Calculated properties

compound; case; method; remark; adsorption energy, defined as E(adsorbate/surface) − E(surface) − E(free adsorbate) [eV]
BiMe3 adsorbed on α-cristobalite SiO2(101) with 4.9 single silanols per nm²; coverage 0.61 per nm², intact; ωB97M-V//r2SCAN+rVV10; the same calculation in r2SCAN+rVV10 missed its lab check; -0.49